HISS predicts that Ga<sub>12</sub>Zr [Fm-3m, #225] (remark: without LO-TO splitting) has a maximum zone-center phonon frequency (no LO-TO splitting) of 331 cm^-1.
revTPSS gives AgBa<sub>2</sub>SbO<sub>6</sub> [I4/m, #87] (uniaxial strain ∥ [001]: +2.4%, transverse dimensions constant) (remark: doubtful) a directional harmonic mean hole mass ⟨1/m<sub>h</sub>*⟩⁻¹ of 2.613 m₀.